Simulation summary

| Crystal | System | Functional | Remark | Number of free holes per dopant | Calculated band gap of the undoped host [eV] |
|---|---|---|---|---|---|
| SiGe:Al (F-43m, N_Al = 7.3×10²⁰ cm⁻³, 3.12% of Ge sites) | ordered alloy, periodic array of neutral dopants, at the undoped r2SCAN lattice, no spin-orbit coupling | HSE06 on r²SCAN geometries | not checked against measurements | 1 | 1.091 |